PBEsol run on FeCo4Ga3 (Pmmm) finished: net magnetic moment μ = 0.64 μB per atom
PBEsol+SOC run on CrFeIr2 (Pmmm) (remark: doubtful) finished: net magnetic moment μ = 0.48 μB per atom
r2SCAN run on BaCrS2 (P4/nmm), AFM ↑↑↓↓ finished: net magnetic moment μ = 0.00 μB per atom
rVV10+SOC run on UNTe (P4/nmm) (remark: doubtful) finished: net magnetic moment μ = 0.23 μB per atom
MS2 run on W2Ir3Co3 (Pm) finished: net magnetic moment μ = 0.43 μB per atom
AM05 run on fcc Fe, -1% uniaxial deformation along [110] finished: net magnetic moment μ = 2.36 μB per atom [experiment: Fe (fcc, Fm-3m): saturation moment per atom 2.5 μB (film, metastable fcc, epitaxial, high-spin, lattice constant 3.65 A)]
r²SCAN+rVV10 run on MnRu2PdCo2 (P4mm), with the lattice vectors of MnFe2PdCo2 (remark: doubtful: it relaxed to a cell whose proportions differ from the given one's by over 8%) finished: net magnetic moment μ = 1.92 μB per atom
r2SCAN run on Gd2Ni8AlGe (Immm) finished: net magnetic moment μ = 1.18 μB per atom